DFT results

Crystal	Symmetry	Case	Functional	Remark	Result
Cs4KCuO2S	P4/mmm	-	DFT-PBEsol	-	bulk modulus B0 23 GPa
PdWTa₆	I4/mmm, tetragonal	-	DFT-PBEsol	-	cell volume per atom 17.0 Å³/atom
C₆H₁₂N₂Te₄	P-1, triclinic	-	MN15	-	calculated Eg (direct) 2.973 eV; median optical excitation energy 6.915 eV
CdNiCu₄	P4/mmm, tetragonal	-	MACE-MPA-0 (machine-learned potential)	doubtful: it relaxed to a cell whose proportions differ from the given one's by over 8%	single-crystal elastic constant C44 71.79 GPa; isotropic Poisson ratio (VRH) 0.385
NiRhP	P4/nmm, tetragonal	-	DFT-r2SCAN	-	cell volume per atom 11.9 Å³/atom
Bi₂InSe₄	Pbam, orthorhombic	-	AM05	-	density of states within about 0.4 eV of the Fermi energy 0.295 states/eV per atom
gallium(III) sulfide	Cm, monoclinic	uniaxially strained by -0.8% along [001]	DFT-r2SCAN	-	strain-induced change in total energy 0.245 meV/atom; uniaxial stress (+ tensile, − compressive) -0.286 GPa
Al₄HgP₄Te	R3m, rhombohedral	-	MACE-MPA-0 (machine-learned potential)	-	formation energy from the elements -0.45 eV atom⁻¹
vacancy-ordered double perovskite Rb₂SeBr₆	Fm-3m, cubic	uniaxially strained by +1.2% along [111]	DFT-HSE06	doubtful	me* 0.42 m_0
Ru₆Rh	R-3m, rhombohedral	-	SG4	-	formation energy from the elements 0.09 eV atom⁻¹
Al₅InP₂As₄	P3m1, trigonal	ε_biax = -1.5% in the (0001) plane, all other strains zero	DFT-HSE06	-	calculated Eg 1.21 eV
Ce2Ru2Al2C	C2/m	-1.5% uniaxial strain along [100]	HSEsol	-	calculated Eg 0.00 eV
Co3In2	P4/mmm	-	MACE-MPA-0 (machine-learned potential)	-	single-crystal elastic constant C44 87.69 GPa; isotropic Poisson ratio (VRH) 0.321; polycrystalline longitudinal sound velocity 4.675 km s⁻¹; aggregate shear-wave velocity VS 2.400 km s⁻¹; elastic-constant Debye temperature TD 328.5 K
MgAu₄Ca₅	P4/mmm, tetragonal	-	MS-B86bl	doubtful: it includes the strain energy of another functional's geometry	formation energy from the elements -0.61 eV atom⁻¹
Ga2AlN2Sb	Imm2	-	DFT-PBEsol	-	formation energy from the elements -0.29 eV atom⁻¹
CsScCdCl6	P312	-	DFT-HSE06	doubtful	hole effective mass (harmonic mean over directions) 8.104 m_0
LuKTe₂	R-3m, rhombohedral	cell parameters taken from KGdTe₂	MACE-MPA-0 (machine-learned potential)	-	Hill shear modulus 13.14 GPa; VRH Young's modulus 32.48 GPa; single-crystal elastic constant C11 44.18 GPa; single-crystal elastic constant C12 10.60 GPa; single-crystal elastic constant C13 10.78 GPa; single-crystal elastic constant C33 33.13 GPa
C₁₈H₁₄O₂Se₂	P-1, triclinic	ε_biax = +1.5% in the (010) plane, all other strains zero	r2SCAN+rVV10+SOC	-	calculated Eg 0.82 eV
Ga₃In₅Te₈	Pm, monoclinic	ε_biax = +1.5% in the (001) plane, all other strains zero	DFT (LDA)	doubtful	strain-induced change in total energy 3.922 meV/atom
FeAu2Ga	Fm-3m	-	PET-OMat-S (machine-learned potential)	not the ground state; without LO-TO splitting	maximum zone-center phonon frequency (no LO-TO splitting) 149 1/cm
GeSi₃O₈	Cmmm, orthorhombic	-	DFT-PBEsol	-	density 4.785 g/cm3; mean nearest-neighbour (NN) spacing 1.783 Å; lattice parameter along the a axis 5.988 Å; lattice parameter b 6.033 Å; c-axis lattice parameter 5.474 Å; mean distance d_avg of the 6 nearest atoms from the Ge site 1.872 Å
Al₃InAs₃P	Amm2, orthorhombic	+1.5% shear, axes [100] and [001]	DFT-PBEsol	-	absorption edge at α = 10 μm⁻¹ 2.336 eV; 589 nm reflectivity 35.51 %; refractive index at 589 nm 3.930; optical constant k at λ = 589 nm 0.265; refractive index at 193 nm 1.118; optical constant k at λ = 193 nm 2.557
In2SbAsS6Se2	P1	-	r2SCAN+D3(BJ)	-	calculated Eg (direct) 2.175 eV
CrV2CN2	Fmmm	-	DFT-PBEsol	-	cell volume per atom 8.5 Å³/atom
W₂HfN₃	P2₁/m, monoclinic	-	DFT-PBEsol	-	bulk modulus B0 332 GPa
VAgI₄	C2, monoclinic	-	DFT-r2SCAN	-	maximum site-projected spin moment 1.928 Bohr magnetons
MgHg2ZnTe4	R3m	R3m order with 20% unlike pairs	DFT-HSE06	-	energy per atom referenced to the R3m-ordered phase with 40% unlike pairs 0.623 meV/atom
W₂S₃Se	Cm, monoclinic	biaxially strained by +2.4% in the (100) plane	GFN1-xTB (tight binding)	doubtful: it relaxed to a cell whose proportions differ from the given one's by over 8%	hole effective mass (harmonic mean over directions) 0.557 m_0; strain-induced change in total energy 13.71 meV/atom; average in-plane normal stress (+ tensile, − compressive) 5.102 GPa
VCr₂CdO₆	R3, rhombohedral	R3 atomic arrangement with 75% mixed pairs	DFT-r2SCAN	-	lattice parameter along the a axis 5.118 Å; c-axis lattice parameter 13.75 Å; density 5.804 g/cm3; mean nearest-neighbour (NN) spacing 1.974 Å
ReNb₈	I4/mmm, tetragonal	at a pressure of 16 GPa	DFT-r2SCAN	-	cell volume per atom 16.3 Å³/atom
Al₂PAs	R-3m, rhombohedral	-	GFN1-xTB (tight binding)	-	Hill shear modulus 22.62 GPa; VRH Young's modulus 59.53 GPa; single-crystal elastic constant C11 78.39 GPa; single-crystal elastic constant C12 34.23 GPa; single-crystal elastic constant C13 34.04 GPa; single-crystal elastic constant C33 137.2 GPa
PdOF₃	C2/m, monoclinic	-	rVV10	-	calculated Eg 0.00 eV